First-principles data

Q: What does DFT-PBEsol give for the anatase polymorph of TiO2 with 1 Ba and 2 Ta incorporated substitutionally at Ti sites for every 16 formula units (lowest in energy of the arrangements tried, cell shape and volume relaxed, space group P1, parent anatase cell axes with a ≤ b) (remark: the same calculation in PBEsol on the r2SCAN+rVV10 structure missed its lab check)?
A: The electronic dielectric constant along a is 6.06, the ion-clamped dielectric constant along b is 6.12 and the electronic (ion-clamped) permittivity along c is 5.52.

Task: estimate the DFT-r2SCAN result for vacancy-mediated Ru diffusion in Ta4N3 in I4/mmm (ordered alloy, substitutional on the Ta site, paired with a Ta vacancy) (remark: this method missed its lab check).
Answer: activation energy for diffusion with a frozen-in vacancy concentration 3.58 eV

Task: estimate the optB88-vdW//rev-vdW-DF2 result for the CHCCHCHC/Ir(111) adsorption system (remark: the same calculation in rev-vdW-DF2 missed its lab check).
Answer: formation energy with CH4(g) and H2(g) as reference states 4.75 eV

Task: estimate the ωB97M(2)//PBE0-D3(BJ) result for the gas-phase reaction AlH2Br → AlBr + H2 (remark: the same calculation in ωB97M-V missed its lab check on main-group barriers; the program warned about an electronic state).
Answer: enthalpy of activation at 298 K for a single step 326.7 kJ/mol

Q: What does optB88-vdW on rev-vdW-DF2 geometries give for an ordered monolayer of the phosphonic acid C12H24F3O3P (R-PO(OH)2 → RPO3H* + ½ H2, R = 12,12,12-trifluorododecyl) on bare Mo(110) (remark: this kind of calculation missed its lab check)?
A: The most favourable monolayer density in terms of energy per molecule (of 3.58, 4.09 and 4.77) is 4.77 molecules/nm².

Q: What does DFT (LDA) give for Ba-doped SrTiO3 perovskite (5 Ba replacing Sr per 8 f.u.) (one quasi-random cell, stress-free, space group Cm, pseudocubic axes a ≤ b ≤ c, single domain at 0 K and fixed strain) (remark: the same calculation in r2SCAN+rVV10 missed its lab check; functionals disagree over twofold along one direction; the cell is polar, so this may be a frozen ferroelectric's response; omits the quantum motion that keeps real SrTiO3 non-polar)?
A: The minimum principal static relative permittivity is 107, the median eigenvalue of the static permittivity tensor εs is 219 and the maximum static dielectric eigenvalue ε_max is 244.

Task: estimate the PBE0-D3(BJ)/SMD//B3LYP-D4 result for the aqueous cleavage of the Si-N bond of Si(OH)3-NHSiH3 (a cluster model of silicon nitride) by HF2⁻ with NH4⁺ (3 further explicit waters, etchant at 1 mol/L, its parts already together, associative path) (remark: this method missed its lab check; the change with temperature is unreliable; ωB97M-V's Si-N barriers are far below those from measured etch rates).
Answer: base-10 logarithm of the per-bond Eyring rate in s⁻¹ at 80 °C and a pre-associated etchant concentration of 1 mol L⁻¹ 3.5

Q: What does ωB97X-D3(BJ) give for the gas-phase ligand exchange Ir(acac)(CO)2 + AlCl3 → IrCl(CO)2 + Al(acac)Cl2 (acac: acetylacetonate)?
A: The ΔSr(T = 298 K, P = 1 bar) is 25.1 J/(mol K) and the ZPE correction to ΔH_rxn is -0.8 kJ/mol.

Q: What does LAK on r2SCAN geometries give for an O atom (bonded to 1 In and 3 Ga; 3.73 Å from the defect) at interstitial H (charge -1; as a hydroxyl; nearest metals Ga at 2.4 Å, Ga at 2.5 Å, Ga at 2.5 Å, Ga at 2.8 Å and In at 2.9 Å) in amorphous ternary oxide containing indium and gallium in a mole ratio of 1 to 1 (remark: such values missed their lab check; a learned potential made the glass; it may ionize in a larger cell; metals trap two of the electrons, and in HSE06 such forms are almost never as stable as charge +1; includes a lasting rearrangement of the glass; the sign means little, as η is near 1)?
A: The C_Q(¹⁷O) is 2.61 MHz.

Q: What does DFT-r2SCAN give for polar Pca2₁ HfO2 containing Sr on 3.12% of cation sites together with compensating O-site vacancies on 1.56% of O sites (coherently strained (111) film, +3% biaxial, disorder represented by one Hf31SrO63 quasirandom cell, single ferroelectric domain, 1-axis long, 3-axis parallel to the fluorite-referenced polarization) (remark: not checked against measurements)?
A: The stress-form piezoelectric constant (e31) is -5.84 C m⁻², the stress-form piezoelectric constant (e32) is -3.08 C m⁻², the stress-form piezoelectric constant (e15) is -0.89 C m⁻² and the stress-form piezoelectric constant (e24) is 0.28 C m⁻².

Q: What does DFT-r2SCAN give for the asymmetric 50.1° grain boundary (2 -3 0)/(-2 8 -7) (Σ39) in L12 Ni3Si?
A: The excess volume per area, ΔV/A is 0.23 Å, the d_min(Si-Si) is 2.85 Å, the min. Si-Ni interatomic distance, d_min is 2.15 Å and the d_min(Ni-Ni) is 2.28 Å.

Q: What does DFT-r2SCAN give for an O atom (bonded to 1 In and 2 Ga at 1.83 to 2.15 Å) in amorphous phase of In-Ga-Zn-O with 4:2:3 cation stoichiometry (pristine, quenched model 1) (remark: such values missed their lab check; a learned potential made the glass)?
A: The C_Q(¹⁷O) is -2.95 MHz and the electric field gradient asymmetry parameter is 0.85.

Q: What does HSE06-D3(BJ)//r2SCAN+rVV10 give for the etch step (*Si)(*SiH)2SiH + HCl(g) → (*Si)(*SiH)2SiCl + H2(g) (HCl replacing H) on Si(110), with one H on each top Si atom (1.25 nm² cell) (remark: its k-points omit Γ, so the gap may be too wide)?
A: The slab LUMO energy vs. vacuum after reaction, with any gas-phase product removed is -3.20 eV.

Task: estimate the B3LYP-D4/C-PCM result for the first intermediate in the aqueous cleavage of the Ge-O bond of GeF3-OSiH3 (a cluster model of SiGe's oxide) by HCl (3 further explicit waters, etchant at 1 mol/L, its parts already together, associative path; at this point: adduct).
Answer: Ge–O_LG distance (LG: leaving group) 1.798 Å, internuclear separation R(Ge–Cl) of the new bond 2.180 Å and angle of the new bond relative to the bond to the leaving group 121 degrees

Task: estimate the DFT-HSE06 result for interstitial C near the interface of SiO2 on the polar faces of 4H-SiC (4.2 Å deep in the 4H-SiC from interface 1, Si face (0001) in contact with SiO2, bonds to 1 C + 2 Si in charge state +2, to 1 C + 3 Si in charge state -2) (remark: one site in one model; a lower state of another sort isn't counted; its depth differs with its charge; this method missed its lab check; includes rebonding).
Answer: vertical charge transition level (charge 0 to -1) above the valence-band maximum of 4H-SiC 3.17 eV, E_rel (q: 0 → -1, after the vertical transition) 0.57 eV, vertical charge transition level (charge -1 to 0) above the valence-band maximum of 4H-SiC 1.84 eV, E_rel (q: -1 → 0, after the vertical transition) 0.76 eV and 1D configuration coordinate offset ΔQ, charge states 0/-1 5.0 amu^½ Å

Q: What does rev-vdW-DF2 give for an ordered monolayer of the carboxylic acid C5H10O2 (R-COOH → RCOO* + ½ H2, R = butyl) on pristine Au(111) (molecules packed at 3.92 per nm², 2 to a cell) (remark: this kind of calculation missed its lab check; without the herringbone reconstruction)?
A: The monolayer height, measured from the uncoated surface's highest atom to the molecules' highest atom with H omitted is 5.8 Å.